Computed values

a free-standing (110) film of 8 cation layers cut from polar orthorhombic (Pca21) HfO2, polar axis c, with 1 × (O replaced by NH) on each face per 36 Å² cell; one-shot HSE06 on r2SCAN+rVV10 orbitals and geometries (remark: not checked against measurements; sensitive to the arrangement of H; the k-mesh can miss a band edge); electron affinity measured from the bulk E_C to the mean of the two surface vacuum levels: 0.63 eV
substrate-free Hf₀.₅Zr₀.₅O₂ film 5 cation layers thick, cut parallel to the (101) plane of the non-polar Pbcn crystal, indices defined for lattice constants 4.9, 5.7, 5.2 Å, hafnium and zirconium occupying alternate planes, nothing adsorbed; r2SCAN+rVV10 (remark: not checked against measurements; it may have no barrier to the lower form; only metastable; the k-mesh can miss a band edge); EA (bulk band edge, higher-vacuum-level surface): 1.79 eV; depth of the bulk conduction band minimum below vacuum on the lower-vacuum-level side: 1.42 eV
freestanding ZrO₂ membrane with (110) faces and 8 cation layers, derived from the monoclinic P21/c polymorph, clean slab with optimized in-plane lattice vectors, areas as cleaved; one-shot HSE06 on r2SCAN+rVV10 orbitals and geometries (remark: not checked against measurements; the k-mesh can miss a band edge); electron affinity measured from the bulk E_C to the mean of the two surface vacuum levels: 1.58 eV